Computed values

Compound  Space group  System  Method  Remark  Result
ZnInGaO4  R3m  Ta on Ga's site  r2SCAN meta-GGA  -  minimum Ta–O interatomic distance in charge state +2 1.90 Å; tantalum displacement from the lattice site in the +2 charge state 0.00 Å
polar orthorhombic zirconia  -  Ta interstitial defect  HSE06 hybrid DFT  this charge state isn't settled  minimum Ta–O interatomic distance in charge state +5 1.90 Å; minimum Ta–O interatomic distance in charge state +4 1.92 Å; minimum Ta–O interatomic distance in charge state +1 2.08 Å
HZO  P2_1  Ta on the Hf site, ordered alloy  r2SCAN meta-GGA  -  minimum Ta–O interatomic distance in charge state -3 1.99 Å; tantalum displacement from the lattice site in the -3 charge state 0.60 Å
cuprous oxide  Pn-3m  Ta on the Cu site  HSE06 hybrid DFT  -  minimum Ta–O interatomic distance in charge state -1 1.78 Å; tantalum displacement from the lattice site in the -1 charge state 0.46 Å
alpha-gallium oxide  R-3c  Ta on the Ga site  r2SCAN meta-GGA  -  minimum Ta–O interatomic distance in charge state +2 1.92 Å; tantalum displacement from the lattice site in the +2 charge state 0.03 Å; minimum Ta–O interatomic distance in charge state +1 1.92 Å; tantalum displacement from the lattice site in the +1 charge state 0.05 Å
ferroelectric lithium niobate  R3c  Ta on the Nb site  HSE06 hybrid DFT  -  minimum Ta–O interatomic distance in charge state +4 1.82 Å; tantalum displacement from the lattice site in the +4 charge state 0.23 Å; minimum Ta–O interatomic distance in charge state 0 1.89 Å; tantalum displacement from the lattice site in the 0 charge state 0.03 Å
tetragonal PbTiO3  P4mm  interstitial Ta  HSE06 hybrid DFT  the guest may have taken a host atom's site; this charge state isn't settled  minimum Ta–O interatomic distance in charge state +5 1.83 Å; minimum Ta–O interatomic distance in charge state +4 1.83 Å; minimum Ta–O interatomic distance in charge state +3 1.82 Å; minimum Ta–O interatomic distance in charge state +2 1.82 Å; minimum Ta–O interatomic distance in charge state +1 1.81 Å
corundum (alumina)  -  Ta interstitial defect  DD-RSH-CAM  -  minimum Ta–O interatomic distance in charge state +3 1.89 Å; minimum Ta–O interatomic distance in charge state +1 2.14 Å; minimum Ta–O interatomic distance in charge state -2 2.17 Å; minimum Ta–O interatomic distance in charge state -3 2.19 Å
PZT 50/50  R3m  Ta interstitial defect  r2SCAN meta-GGA  the guest may have taken a host atom's site; this charge state isn't settled  minimum Ta–O interatomic distance in charge state +5 1.92 Å; minimum Ta–O interatomic distance in charge state +4 1.92 Å; minimum Ta–O interatomic distance in charge state +3 1.92 Å
C-type dysprosium oxide  -  Ta on the Dy site, at the 24d position, 6 × O at ⟨d⟩ = 2.28 Å  DD-RSH-CAM  -  minimum Ta–O interatomic distance in charge state -1 1.94 Å; tantalum displacement from the lattice site in the -1 charge state 0.59 Å
tausonite (strontium titanate)  -  Ta on the Ti site  HSE06 hybrid DFT  -  minimum Ta–O interatomic distance in charge state +1 1.96 Å; tantalum displacement from the lattice site in the +1 charge state 0.00 Å
c-indium oxide  -  Ta interstitial defect  DD-RSH-CAM  this charge state isn't settled  minimum Ta–O interatomic distance in charge state +5 1.93 Å; minimum Ta–O interatomic distance in charge state +4 1.93 Å
hafnium oxide  Pca2_1  Ta on the Hf site  r2SCAN meta-GGA  -  minimum Ta–O interatomic distance in charge state -5 2.08 Å; tantalum displacement from the lattice site in the -5 charge state 0.66 Å
ceria (CeO2)  Fm-3m  Ta on Ce's site  HSE06 hybrid DFT  this charge state isn't settled  minimum Ta–O interatomic distance in charge state +2 1.92 Å; tantalum displacement from the lattice site in the +2 charge state 0.28 Å; minimum Ta–O interatomic distance in charge state +1 1.92 Å; tantalum displacement from the lattice site in the +1 charge state 0.02 Å; minimum Ta–O interatomic distance in charge state 0 1.91 Å; tantalum displacement from the lattice site in the 0 charge state 0.00 Å
hexagonal lanthanum oxide  -  Ta interstitial defect  r2SCAN meta-GGA  this charge state isn't settled  minimum Ta–O interatomic distance in charge state +2 2.22 Å
ζ-niobium pentoxide  -  Ta interstitial defect  r2SCAN meta-GGA  the guest may have taken a host atom's site  minimum Ta–O interatomic distance in charge state +5 1.93 Å; minimum Ta–O interatomic distance in charge state +3 1.83 Å; minimum Ta–O interatomic distance in charge state +1 1.84 Å
tetragonal barium titanate  P4mm  Ta interstitial defect  DD-RSH-CAM  the perfect host is probably unstable at 0 K; this charge state isn't settled  minimum Ta–O interatomic distance in charge state +5 1.85 Å; minimum Ta–O interatomic distance in charge state +4 1.86 Å; minimum Ta–O interatomic distance in charge state +3 1.87 Å
YAG (YAG)  -  Ta interstitial defect  HSE06 hybrid DFT  -  minimum Ta–O interatomic distance in charge state +5 1.85 Å; minimum Ta–O interatomic distance in charge state +4 1.85 Å; minimum Ta–O interatomic distance in charge state +3 1.93 Å; minimum Ta–O interatomic distance in charge state +2 1.87 Å; minimum Ta–O interatomic distance in charge state +1 1.95 Å; minimum Ta–O interatomic distance in charge state -1 2.15 Å
α-quartz germanium dioxide  P3_121  Ta interstitial defect  r2SCAN meta-GGA  -  minimum Ta–O interatomic distance in charge state +5 1.81 Å
rhombohedral yttrium oxyfluoride  R-3m  Ta on the Y site  HSE06 hybrid DFT  -  minimum Ta–O interatomic distance in charge state +2 1.89 Å; tantalum displacement from the lattice site in the +2 charge state 0.21 Å; minimum Ta–O interatomic distance in charge state +1 1.96 Å; tantalum displacement from the lattice site in the +1 charge state 0.18 Å; minimum Ta–O interatomic distance in charge state 0 2.16 Å; tantalum displacement from the lattice site in the 0 charge state 0.05 Å